purple gold (Al2Au), Ag_Au center, 1 out of 8 | r²SCAN | density of states N(E) averaged over approximately EF ± 0.4 eV 0.286 states/eV per atom
tetragonal Pt2CoZr [I4/mmm], neutral Zr_Pt center, 36 atoms/cell | r2SCAN+rVV10 | density of states N(E) averaged over approximately EF ± 0.4 eV 0.495 states/eV per atom | spin polarization near the Fermi level -23.27 % | total magnetization of the cell 13.18 Bohr magnetons | largest atomic spin magnetic moment 1.883 Bohr magnetons